## TaW2Mo2Si10 [I4/mmm], Sn substituting for Si (next to 5 Si, 1 Ta and 4 W), 5% Sn
HSE06 results
near-Fermi-level density of states (DOS, window half-width ≈ 0.4 eV): 0.130 states/eV per atom

## C15 Laves phase V2Ta, point defect Nb_Ta, 1 in every 8 substituted
HSE06 results
near-Fermi-level density of states (DOS, window half-width ≈ 0.4 eV): 1.086 states/eV per atom

## Ga2Co21B6 [Fm-3m]
optPBE-vdW results
near-Fermi-level density of states (DOS, window half-width ≈ 0.4 eV): 1.203 states/eV per atom
near-EF spin polarization: -40.21 %
maximum spin magnetic moment on a single atom: 1.541 Bohr magnetons

## AlInPSb [P21/m], neutral point defect P_Sb, 32-atom supercell
PBEsol results
near-Fermi-level density of states (DOS, window half-width ≈ 0.4 eV): 0.306 states/eV per atom